{"formula": "ferroelectric orthorhombic hafnium oxide", "case": "pair made of a La substitutional on Hf and an O-site vacancy, charge 0, spin 1/2, on the O site with 3 Hf at a mean 2.10 Å, about C1 symmetry, nucleus: O with 3 Hf at 2.03 to 2.24 Å, 4.01 Å from the atom with the most spin", "xc": "PBEsol on HSE06 geometries", "remark": "the electron may be partly the host's own", "isotropic part of the ¹⁷O hyperfine tensor [MHz]": -6.07, "electron–nuclear dipolar coupling constant T for ¹⁷O (A∥ = A_iso + 2T) [MHz]": -1.65, "¹⁷O quadrupole coupling constant [MHz]": 1.62, "net unpaired spin inside the atomic Voronoi polyhedron [electrons]": 0.033}
{"formula": "CH on Se's site in free-standing monolayer PdSe2 (pentagonal)", "xc": "r2SCAN+rVV10", "remark": "such values missed their lab check", "(+/0) donor level above the valence band [eV]": -0.21, "(+/0) donor level below the conduction band [eV]": 1.82, "absolute (+1/0) transition level (vacuum level = 0) [eV]": -5.82, "(0/−) acceptor level above the valence band [eV]": 0.64, "(0/−) acceptor level below the conduction band [eV]": 0.97, "absolute (0/-1) transition level (vacuum level = 0) [eV]": -4.97}
{"formula": "amorphous gallium zinc oxide with an atomic Ga:Zn ratio of 1:5", "case": "O atom (of a hydroxyl; neighbours Zn at 2.02 Å (which has 4 O), Zn at 2.11 Å (5 O), Zn at 2.12 Å (4 O); H at 0.968 Å; 0.97 Å from the defect) at interstitial H (charge +1; as a hydroxyl; nearest metals Zn at 2.3 Å, Zn at 2.4 Å, Zn at 2.5 Å, Zn at 2.7 Å and Zn at 2.7 Å)", "xc": "r2SCAN with a full core hole", "remark": "such values missed their lab check; a learned potential made the glass; includes a lasting rearrangement of the glass", "ΔE_onset (O K-edge XAS, relative to the same atom without the defect) [eV]": 1.72, "shift in the center of gravity of the O K-edge absorption relative to the same atom without the defect [eV]": 0.64}
{"formula": "hafnon (hafnium silicate)", "case": "pair made of a Si-on-Hf antisite defect and a Si-on-Hf antisite defect, charge +3, spin 3/2, about C1 symmetry, nucleus: O with 1 Si at 1.70 Å and 1 Hf at 2.36 Å, with the most spin", "xc": "HSE", "Np↑ − Np↓ in the atom's PAW sphere [electrons]": 0.704}
{"formula": "Al(100) + 18.9 S/nm² (adsorbed on the bare surface)", "case": "reaction S(g) → S(surface), 1.27 nm² slab cell", "xc": "RPBE//r2SCAN+rVV10", "remark": "r2SCAN+rVV10 missed its lab check; a rebuilt layer, which a real surface needn't reach", "mean energy of reaction for building up this coverage from zero [eV]": -4.44}
{"formula": "chlorine-modified wurtzite ZnO(101̄0) (formerly bare, O substituted by 2 Cl, 1.5 per nm²)", "case": "recoil ejection of ZnCl from the surface, E_kick = 6.541 eV away from the surface along its normal, on ZnCl as a whole incl. bridging ligands, single run, 2 Zn-O, 1 Zn-Cl and 2 Cl-Zn anchoring bonds, Zn 2.85 Å below the topmost atom, 1.34 nm² cell, 0 K, fragment tracked as kicked atoms with attached ligands, dissociated ones removed", "xc": "r2SCAN molecular dynamics", "total on-site magnetic moment of the departing fragment's atoms at 165.17 fs [μB]": 0.00, "total on-site magnetic moment of the departing fragment's atoms at 207.17 fs [μB]": 0.00, "total on-site magnetic moment of the departing fragment's atoms at 264.17 fs [μB]": 0.00}
{"formula": "ZnEt2 adsorbed on amorphous Si3N4 with 4.3 F and 4.3 NH per nm²", "case": "coverage 0.86 per nm², intact", "xc": "ωB97M-V//r2SCAN+rVV10", "remark": "not checked against measurements; one small patch, and a learned potential made the glass; the surface is metastable, as it has a lower form", "adsorbate binding energy Eb (more negative = stronger binding) [eV]": -0.82}
{"formula": "amorphous gallium zinc oxide with an atomic Ga:Zn ratio of 5:1", "case": "Ga atom (bonded to 4 O; 2.38 Å from the defect) at interstitial H (charge +1; as a hydroxyl; nearest metals Ga at 2.4 Å, Ga at 2.4 Å, Ga at 2.8 Å, Ga at 3.0 Å and Ga at 3.1 Å)", "xc": "r²SCAN", "remark": "such values missed their lab check; a learned potential made the glass; the sign means little, as η is near 1", "NQCC C_Q for Ga-71 [MHz]": -12.6, "asymmetry ηQ of the quadrupole coupling tensor": 0.98}